compound	symmetry	case	theory	remark	result
chalcopyrite CuAlS2	I-42d	Ge substituting for S, 1 in 16	DFT (LDA)	doubtful	total spin magnetic moment of the cell 0.210 μ_B; maximum local spin moment 0.101 μ_B
Y<sub>6</sub>AsN<sub>2</sub>S<sub>2</sub>	C2/m	(110) slab, d<sub>slab</sub> = 15.9 Å	DFT (LDA)	-	E<sub>vac</sub> − E<sub>F</sub> 2.98 eV
Bi<sub>2</sub>GeO<sub>5</sub>	Cm	point defect As<sub>O</sub> (site 3 of 4), site fraction 1/20	DFT-HSE06	-	energy of substitution 4.42 eV
SnPtO<sub>4</sub>	C2/m	-	rVV10	-	bulk modulus 89 GPa
Ti<sub>2</sub>Pd<sub>2</sub>Sn	R-3m	(0001) slab, d<sub>slab</sub> = 14.2 Å	DFT-r2SCAN	-	avg. NN distance r<sub>NN</sub> 2.677 Å; distance between the top and bottom atomic planes of the slab 12.50 Å; shortest nearest-neighbor distance 2.562 Å
BaTeI	Immm	(010) slab, d<sub>slab</sub> = 6.5 Å	DFT-HSE06	-	electron affinity 2.76 eV
BiInSb2Se6	Cm	sheet, 1 layer	rVV10	-	E<sub>form</sub> -0.26 eV atom⁻¹
Li<sub>2</sub>H<sub>8</sub>AsPC<sub>2</sub>O<sub>6</sub>	P2<sub>1</sub>	-	r2SCAN+D3(BJ)	-	E<sub>form</sub> -1.19 eV atom⁻¹
Cu<sub>2</sub>Ge<sub>3</sub>O<sub>8</sub>	C2/m	(110) slab, d<sub>slab</sub> = 9.7 Å	r2SCAN+D3(BJ)-ATM	not the ground state	electron affinity 5.86 eV
Hf<sub>2</sub>Sb	I4/mmm	(001) slab, d<sub>slab</sub> = 18.9 Å	DFT-PBEsol	-	E<sub>vac</sub> − E<sub>F</sub> 4.17 eV
HfNb<sub>2</sub>B<sub>4</sub>	Immm	-	DFT-PBEsol	without LO-TO splitting	highest optical phonon frequency at Γ 712 cm-1
LaCu<sub>2</sub>Zn<sub>4</sub>	I4/mmm	(101) slab, d<sub>slab</sub> = 12.1 Å	HSEsol	-	E<sub>vac</sub> − E<sub>F</sub> 4.50 eV
Nb3N2	R-3c	-	PET-MAD-S 1.6 (machine-learned potential)	without LO-TO splitting	highest optical phonon frequency at Γ 591 cm-1
RhTaO<sub>4</sub>	P2/c	(001) slab, d<sub>slab</sub> = 7.7 Å	BEEF-vdW	doubtful: the gap is so narrow that the bands may be crossed or inverted	calculated energy band gap 0.12 eV
CsCl-type CoGa	-	point defect Be<sub>Co</sub>, site fraction 1/16	DFT-PBEsol	-	mean density of states in a window of roughly ±0.4 eV centred on E<sub>F</sub> 0.603 states/eV per atom; near-E<sub>F</sub> spin polarization 0.38 %; total spin magnetic moment of the cell 0.426 μ_B; maximum local spin moment 0.158 μ_B
HfZrCGe	P-6m2	neutral point defect Zr<sub>Hf</sub>, supercell size: 32 atoms, reference: pure elements	DFT-PBEsol	-	defect formation energy -0.02 eV
Ga<sub>2</sub>PSb	P1	neutral point defect V<sub>Sb</sub> (site 1 of 3), calculated in a cell of 24 atoms	DFT-r2SCAN	-	average outward displacement of the defect's nearest neighbors -0.175 Å; maximum change in position of a host atom 0.613 Å
Sr<sub>3</sub>LaPd<sub>4</sub>As<sub>4</sub>	C2/m	-	SevenNet-0 (machine-learned potential)	-	polycrystalline transverse sound velocity 1.855 km s⁻¹; Debye temperature derived from elastic moduli 216.1 K
Ti4NiPt	P4/mmm	-	PET-OMat-S (machine-learned potential)	-	Hill shear modulus 54.36 GPa; aggregate Young's modulus Y (VRH) 144.9 GPa; elastic constant C<sub>11</sub> 197.8 GPa; elastic constant C<sub>12</sub> 132.7 GPa; elastic constant C<sub>13</sub> 117.5 GPa; elastic constant C<sub>33</sub> 175.5 GPa
anticotunnite dimagnesium silicide	-	(001) slab, d<sub>slab</sub> = 16.0 Å	r2SCAN+D4	doubtful	E<sub>vac</sub> − E<sub>F</sub> 3.65 eV
Nb<sub>3</sub>MoN<sub>4</sub>	P-6m2	neutral point defect V<sub>N</sub> (next to 6 Nb), supercell size: 32 atoms, reference: pure elements	DFT-PBEsol	-	defect formation energy 3.11 eV
Ca<sub>3</sub>Cu<sub>8</sub>Ga<sub>3</sub>	P-1	-	DFT-HSE06	-	mean density of states in a window of roughly ±0.4 eV centred on E<sub>F</sub> 0.326 states/eV per atom
Pd<sub>14</sub>AuBi	P4/mmm	neutral point defect Au<sub>Pd</sub> (site 4 of 5), supercell size: 32 atoms, reference: pure elements	DFT-PBEsol	-	defect formation energy -0.23 eV
La<sub>4</sub>RhPtTe<sub>2</sub>	P2/m	neutral point defect V<sub>La</sub> (next to 2 Pt, 1 Rh and 3 Te), supercell size: 32 atoms, reference: pure elements	r2SCAN+SOC	doubtful: it includes the strain energy of another functional's geometry	defect formation energy 3.76 eV